{"formula": "orthorhombic ScPdP(001) slab", "sg": "Pnma, No. 62", "case": "film thickness 14.9 Å", "xc": "MACE-MPA-0 (machine-learned potential)", "E_surf [J/m^2]": 1.63}
{"formula": "tetragonal CdSn2Te3(100) slab", "sg": "I4/mmm, No. 139", "case": "film thickness 4.4 Å", "xc": "WC", "remark": "doubtful: it includes the strain energy of another functional's geometry", "E_surf [J/m^2]": 0.28}
{"formula": "Ag3CuAl3", "sg": "I4mm", "case": "(110) surface, 6.3 Å film", "xc": "r2SCAN+rVV10", "E_surf [J/m^2]": 1.22}
{"formula": "tetragonal RhGaO4(110) slab", "sg": "I41md, No. 109", "case": "film thickness 11.2 Å", "xc": "r2SCAN meta-GGA", "E_surf [J/m^2]": 1.49}
{"formula": "tetragonal NiAu8(001) slab", "sg": "I4/mmm, No. 139", "case": "film thickness 4.0 Å", "xc": "MACE-MPA-0 (machine-learned potential)", "E_surf [J/m^2]": 0.97}
{"formula": "orthorhombic Pd6NiIn5(001) slab", "sg": "Immm, No. 71", "case": "film thickness 19.4 Å", "xc": "HSE06 hybrid DFT", "remark": "doubtful: it includes the strain energy of another functional's geometry", "E_surf [J/m^2]": 0.85}
{"formula": "tetragonal BaPdP(100) slab", "sg": "I41md, No. 109", "case": "film thickness 10.9 Å", "xc": "r2SCAN meta-GGA", "E_surf [J/m^2]": 0.88}
{"formula": "orthorhombic CsTlCu2Cl4(100) slab", "sg": "I222, No. 23", "case": "film thickness 18.4 Å", "xc": "r2SCAN meta-GGA", "E_surf [J/m^2]": 0.13}
{"formula": "Sc2PdAu", "sg": "P4/mmm", "case": "(110) surface, 4.7 Å film", "xc": "DFT (PBEsol)", "E_surf [J/m^2]": 1.26}
{"formula": "trigonal Li3CeSb2(10-10) slab", "sg": "P-3m1, No. 164", "case": "film thickness 15.7 Å", "xc": "PBEsol+SOC", "E_surf [J/m^2]": 1.01}
{"formula": "rhombohedral LaPdAuIn(11-20) slab", "sg": "R3m, No. 160", "case": "film thickness 9.4 Å", "xc": "r2SCAN+SOC", "remark": "doubtful: it includes the strain energy of another functional's geometry", "E_surf [J/m^2]": 1.01}
{"formula": "rhombohedral RuIrNi2Al4(11-20) slab", "sg": "R-3m, No. 166", "case": "film thickness 8.3 Å", "xc": "r2SCAN meta-GGA", "E_surf [J/m^2]": 1.83}
{"formula": "tetragonal Y4SiAs2Se(100) slab", "sg": "I-4m2, No. 119", "case": "film thickness 14.3 Å", "xc": "MACE-MPA-0 (machine-learned potential)", "E_surf [J/m^2]": 0.73}
{"formula": "anatase-type ZrO2(110) slab", "case": "film thickness 7.1 Å", "expt.": "ZrO2 (monoclinic, P21/c): mean surface energy 1.9 J/m² (surface enthalpy, derived from calorimetric data)", "xc": "DFT-LDA", "remark": "doubtful: it includes the strain energy of another functional's geometry", "E_surf [J/m^2]": 1.87}
{"formula": "V5Cr3", "sg": "P4/mmm", "case": "(110) surface, 4.1 Å film", "xc": "SevenNet-l3i5 (machine-learned potential)", "E_surf [J/m^2]": 2.56}
{"formula": "Hg3ZnSe4", "sg": "I-42m", "case": "(100) surface, 15.0 Å film", "xc": "PET-MAD-S 1.6 (machine-learned potential)", "E_surf [J/m^2]": 0.41}
{"formula": "tetragonal CdSn4Se5(100) slab", "sg": "I4/m, No. 87", "case": "film thickness 9.3 Å", "xc": "HISS", "remark": "doubtful: it includes the strain energy of another functional's geometry", "E_surf [J/m^2]": 0.20}
{"formula": "triclinic InGaB2As4(010) slab", "sg": "P1, No. 1", "case": "film thickness 7.4 Å", "xc": "DFT (PBEsol)", "E_surf [J/m^2]": 0.60}
{"formula": "tetragonal MgSc2Ge2(101) slab", "sg": "P4/mbm, No. 127", "case": "film thickness 12.0 Å", "xc": "N12", "remark": "doubtful: it includes the strain energy of another functional's geometry", "E_surf [J/m^2]": 1.64}
{"formula": "monoclinic ZrTi4Mn(110) slab", "sg": "C2/m, No. 12", "case": "film thickness 7.8 Å", "xc": "DFT (PBEsol)", "remark": "doubtful: the cells may differ in a second way, such as a distortion that only some of them made, so their differences needn't come from the stated change", "E_surf [J/m^2]": 1.78}
{"formula": "monoclinic Hf2Mo2C3(110) slab", "sg": "C2/m, No. 12", "case": "film thickness 9.0 Å", "xc": "PET-OMat-S (machine-learned potential)", "E_surf [J/m^2]": 2.49}
{"formula": "Ga2Al2NP3", "sg": "Cm", "case": "(010) surface, 5.5 Å film", "xc": "DFT (PBEsol)", "E_surf [J/m^2]": 0.95}
{"formula": "orthorhombic Ag3BrI2(010) slab", "sg": "Imm2, No. 44", "case": "film thickness 13.5 Å", "xc": "PET-OMAD-S (machine-learned potential)", "E_surf [J/m^2]": 0.07}
{"formula": "tetragonal VCo2Ga3(110) slab", "sg": "P4/mmm, No. 123", "case": "film thickness 3.9 Å", "xc": "DFT (PBEsol)", "E_surf [J/m^2]": 1.78}
{"formula": "trigonal CoAl5(11-20) slab", "sg": "P-3m1, No. 164", "case": "film thickness 8.4 Å", "xc": "PET-OMat-S (machine-learned potential)", "E_surf [J/m^2]": 1.18}
{"formula": "monoclinic Ca5As4P4(010) slab", "sg": "C2/m, No. 12", "case": "film thickness 6.0 Å", "xc": "DFT-LDA", "remark": "doubtful: it includes the strain energy of another functional's geometry", "E_surf [J/m^2]": 0.74}
{"formula": "tetragonal Zr8Au(100) slab", "sg": "I4/mmm, No. 139", "case": "film thickness 19.1 Å", "xc": "r2SCAN+SOC", "remark": "doubtful: it includes the strain energy of another functional's geometry", "E_surf [J/m^2]": 1.79}
{"formula": "orthorhombic Sc3Rh(110) slab", "sg": "Pnma, No. 62", "case": "film thickness 7.8 Å", "xc": "r2SCAN+D3(BJ)", "E_surf [J/m^2]": 1.68}
{"formula": "BeAg2SnS4", "sg": "I-4", "case": "(100) surface, 11.3 Å film", "xc": "PET-MAD-S 1.6 (machine-learned potential)", "E_surf [J/m^2]": 0.78}
{"formula": "cubic TiAuCuIn(110) slab", "sg": "F-43m, No. 216", "case": "film thickness 4.5 Å", "xc": "HSE06 hybrid DFT", "remark": "doubtful: it includes the strain energy of another functional's geometry", "E_surf [J/m^2]": 1.15}
{"formula": "tetragonal MgSO4(110) slab", "sg": "I41/amd, No. 141", "case": "film thickness 4.7 Å", "xc": "r2SCAN meta-GGA", "E_surf [J/m^2]": 0.52}
{"formula": "rhombohedral B4PAs2Sb(11-20) slab", "sg": "R3m, No. 160", "case": "film thickness 3.4 Å", "xc": "HSE06 hybrid DFT", "remark": "doubtful: it includes the strain energy of another functional's geometry", "E_surf [J/m^2]": 1.03}